the gas-phase reaction RuI3 → RuI2 + I was studied in ωB97M-V//PBE0-D3(BJ) (remark: not checked against measurements; spin-orbit coupling is treated only roughly), where its 298 K enthalpy of reaction equals 132.9 kJ mol⁻¹.

Lithium interstitial migration in alpha-GaN (path: the lowest for long-range travel along one line, charge +1) was studied in GGA-PBEsol (remark: not checked against measurements), where its lowest principal component of the activation elastic dipole tensor, transition state minus the orientation average of the ground state (positive if the crystal expands) equals -2.2 eV, its second-largest eigenvalue of the migration dipole tensor P_sad − ⟨Pgs⟩, ground state averaged over its orientations, positive sign for dilation equals 3.9 eV and its largest eigenvalue of ΔPij = Pij(saddle) − ⟨Pij(ground state)⟩ averaged over orientations (positive for lattice expansion) equals 3.9 eV.

Within GGA-PBEsol, the Al-terminated θ-CuAl2(110) / 4 atomic planes of Mo2N (fcc metal with ordered N in half of its octahedral holes)(001) / Al-terminated θ-CuAl2(110) junction (listed from the bottom up, matched at 5:6:5 surface cells, strained by up to 3.2%, each crystal's close-packed rows turned from the last one's by 16° then 16°) (remark: the same calculation in r2SCAN missed its lab check; an idealized interface; a lower structure may exist) is found to have an adhesive work between Mo2N and the CuAl2 above it of 2.35 J/m².

Within r²SCAN+rVV10 + transition-state theory with a kT/h prefactor, a near-interface Si dangling bond with one Si–Si and two Si–O back bonds in a stack of SiO2 on Si0.75Ge0.25(110) coherently strained to Si (1.4 Å into the amorphous SiO2 from interface 1, total charge 0, reaction: Si• + NH3 → Si-NH2 + H) (remark: one path at one site in one model; the released atom ends up bonded, not free; an end point may not be fully relaxed; more than one step, with one saddle converged; not checked against measurements) is found to have a log10 of the forward rate constant (s⁻¹) from the ZPE-corrected barrier at 125 °C of 10.8 and a log10 of the forward rate constant (s⁻¹) from the ZPE-corrected barrier at 400 °C of 11.9.

Ti on Zr's site in HfZrO4 (space group Cmmm) was studied in HSE (remark: less sure for a partly filled d or f shell; a charge may not be stable; the carriers may be the host's own; the host's gap may be too narrow; this method missed its lab check), where its (−2/−1) defect level above the top of the valence band equals 5.14 eV and its (−2/−1) defect level below the bottom of the conduction band equals 0.18 eV.

Within LDA, rutile TiO2 with 1 Ca for Ti and 1 O vacancy in 16 formula units (lowest arrangement found, stress-free, space group Fmm2, the ideal rutile cell's axes a ≤ b, single domain at 0 K and fixed strain) (remark: the same calculation in r2SCAN+rVV10 missed its lab check; the rutile cell can't hold a distortion that may lower it; the cell is polar, so this may be a frozen ferroelectric's response; undoped rutile TiO2 comes out much too soft) is found to have a dielectric constant along c between fields of ±1 MV/cm of 195, a change in c-axis polarization from 0 to 1 MV/cm of 17.21 μC/cm² and an energy storage density at 1 MV/cm along c of 8.03 J/cm³.

3-hexyne adsorbed on bare TiN(100) (coverage 0.86 per nm², intact) was studied in r²SCAN+rVV10 (remark: a bond of the surface opens), where its net QTAIM charge of the adsorbate equals -0.79 e and its Φ(with adsorbate) − Φ(without adsorbate) equals 0.16 eV.

The (V_{S}–C_{S}) defect complex in 2H-WS2 (2H polytype, at the measured lattice, charge 0, atom: W with 1 C at 1.97 Å and 4 S at 2.37 to 2.39 Å, 2.0 Å from the defect) was studied in r²SCAN ΔSCF (remark: such values missed their lab check, which had only other elements), where its W 4f BE shift vs. pristine crystal equals -0.16 eV, its initial-state contribution to the W 4f core-level shift relative to the perfect crystal equals -0.11 eV and its final-state relaxation contribution to the W 4f BE shift from the perfect-lattice value equals -0.05 eV.

Methoxo(methyl)bis(methylcyclopentadienyl)hafnium adsorbed on a full inhibitor layer of acetic acid (bound by AcOH + OH* → C2H3O2* + H2O; 3.4 per nm²) on amorphous SiO2 surface with an OH density of 4.1 nm⁻² (1.45 nm² cell, gas at 10 Pa) was studied in transition-state theory on rev-vdW-DF2//r²SCAN+rVV10 (remark: not checked against measurements; one patch of a glass that a learned potential made; the slab has a lower form; with estimated vibrations), where its log10 of the equilibrium site occupancy (fraction of sites) by the intact molecule at 250 °C, neglecting reactions equals -8.5.

Within r²SCAN with semicore states, an O atom (bonded to 2 Ga and 1 Zn at 1.81 to 1.99 Å) (the 3rd highest in coupling of 3 such) in a-GaZnO (Ga:Zn = 2:1) (defect-free, quenched sample 1) (remark: such values missed their lab check; a learned potential made the glass) is found to have a ¹⁷O C_Q of 5.39 MHz.

Within HISS, Ru_{i} in alpha-Al2O3 (net spin 1 μB at charge +3 and 0 μB at charge +2, in a metastable form at charge +3) (remark: such values missed their lab check) is found to have a classical (Franck-Condon) emission energy for radiative electron capture at charge +3 of 5.94 eV, a vertical optical transition energy for electron ionization at q = +2 of 8.29 eV, an Eem for hole capture at q = +2 (vertical, if radiative) of 1.16 eV and a vertical hole photoionization energy of the defect in charge state +3 of 3.50 eV.

Within PBEsol ΔSCF on r²SCAN+rVV10 geometries, a surface Hf atom (bonded to 6 O, and to N of the adsorbate; 1.4 Å below the adsorbate-free surface's top heavy atom) beside intact adsorbed Hf(NMe2)4 on OH-terminated amorphous HfO2 (6.7 OH nm⁻²) (coverage 0.84 per nm²) (remark: its lab check passed, but had no case like this; one small patch, and a learned potential made the glass; its calibration, in a metal, may not carry over; at best metastable, as a reacted form is lower; a bond of the surface opens; less sure for a transition metal in a compound) is found to have a BE(Hf 4f7/2) relative to E_vac of the surface prior to adsorption (single-line experimental calibration) of 20.67 eV.

An O atom (bonded to 2 In and 1 Ga at 1.83 to 2.23 Å) in amorphous phase of InGaZnO4 (270 K/ps quench) (defect-free, quenched sample 7) was studied in r²SCAN with semicore states (remark: such values missed their lab check; a learned potential made the glass), where its ¹⁷O C_Q equals 5.02 MHz.

benzene adsorbed on amorphous Si2N2O with 1.7 NH2, 3.4 OH and 3.4 NH per nm² (coverage 0.85 per nm², intact) was studied in r²SCAN+rVV10 (remark: one small patch, and a learned potential made the glass; the surface is metastable, as it has a lower form), where its E_def,surf equals 0.01 eV, its distortion energy of the adsorbate, E_dist,ads equals 0.00 eV, its interaction energy of the deformed adsorbate and surface equals -0.50 eV and its adsorption energy contribution from nonlocal vdW correlation equals -0.27 eV.

A W atom (in F5W; bonded to 5 F, and to 2 Al of the surface) of reacted WF6 (split into F5W (on Al) and F (on Al)) on bare Al(111) surface (coverage 0.91 per nm²) was studied in PBEsol ΔSCF on r²SCAN+rVV10 geometries (remark: its lab check passed, but had no case like this; its calibration, in a metal, may not carry over; other products may be lower; less sure for a transition metal in a compound), where its W 4f7/2 BE (vs. EF, one-point calibration to experiment) equals 32.97 eV.

the elementary step Hf(NH2)Cl4* → HfCl4* + NH2* on HfN(100) with mixed Hf/N termination was studied in rev-vdW-DF2 (remark: this method puts whole depositions too far uphill; the program warned about an electronic state), where its reaction energy relative to isolated adsorbed species, without coadsorbate interactions equals 0.20 eV.